monoclinic Ag2CdS3SiTe (Cm) | PET-MAD-S 1.6 (machine-learned potential) | bulk elastic modulus 51 GPa
hexagonal In3Ti4 (P6/mmm) | PBEsol | second-order elastic constant C33 211.6 GPa | second-order elastic constant C44 72.86 GPa | Voigt-Reuss-Hill Poisson ratio ν_VRH 0.222 | longitudinal sound speed in the polycrystalline material 5.494 km s⁻¹ | transverse sound velocity vt of the polycrystalline aggregate 3.284 km s⁻¹ | θD from the mean sound velocity 408.8 K